Calculated properties

| compound | method | remark | lowest hopping diffusion barrier [eV] |
|---|---|---|---|
| a single W adatom on Ru(0001) with a quarter monolayer of C | RPBE | not checked against measurements; the adatom is metastable, as it's lower once it enters or rearranges the surface; it may sink or react before it hops; the added element's arrangement is assumed | 1.055 |